Calculations on one impact of a neutral 25 eV Cl atom on reconstructed β-Si3N4(0001) without any termination (along the surface normal, targeted 0.1 Å off the highest Si atom, path 0.10 Å from Si (0.6 Å below the top) and 1.66 Å from N (at the top), 0 K slab) with RPBE on r²SCAN geometries (remark: not checked against measurements; one trajectory, not a mean) yield a lasting energy change (of the relaxed slab holding the Cl and whatever left it, at rest, over the untouched slab and the free projectile) of -0.70 eV.

Calculations on one impact of a neutral 25 eV F atom on clean (100) surface of silicon with buckled dimers in a p(2×2) arrangement (normal incidence, impact line 1.79 Å from a top Si atom and 0.84 Å from another Si atom 1.4 Å below the top, slab at 0 K) with DFT-r2SCAN (remark: not checked against measurements; not converged with the k-mesh; one trajectory, not a mean) yield a lasting energy change (of the relaxed slab holding the F and whatever left it, at rest, over the untouched slab and the free projectile) of -1.59 eV.